Calculated properties

| crystal | system | method | remark | quadrupole coupling C_Q of ⁷¹Ga [MHz] | field-gradient asymmetry η |
|---|---|---|---|---|---|
| InGaZnO4 in a low-density amorphous state at 5.24 g/cm³ | Ga atom (bonded to 4 O at 1.83 to 1.87 Å), quenched, defect-free, sample ID 7 | DFT (r2SCAN) | such values missed their lab check; a learned potential made the glass | 8.2 | 0.83 |